Task: estimate the r2SCAN meta-GGA result for Cs2CO3 (cesium carbonate) (space group P6_3/mmc).
Answer: mean net atomic charge of Cs from Bader analysis 0.88 e, mean net atomic charge of C from Bader analysis 2.30 e and mean net atomic charge of O from Bader analysis -1.36 e